With GGA-PBE, we obtain for Fe2 La1 P2 in I4/mmm, #139 a total magnetic moment per atom of 0.00 Bohr magnetons per atom.